Simulation summary

Calculations on an In atom (bonded to 4 O; 3.42 Å from the defect) at interstitial H (charge -1; as H on metal; nearest metals Ga at 1.6 Å, Zn at 2.0 Å, Ga at 2.7 Å, Ga at 2.8 Å and Zn at 3.0 Å) in a-InGaZnO$_{4}$ model prepared by cooling at 3 K/ps with r²SCAN (remark: not checked against measurements; a learned potential made the glass; usually not the lowest form at this charge; without the cell's charged background, about 0.2 eV higher per unit of positive charge; with the core hole its sign may differ) yield an initial-state In 1s binding-energy shift (relative to its element's mean in the defect-free film) of 0.03 eV and an initial-state In 1s binding-energy shift (relative to the same atom without the defect) of 0.09 eV.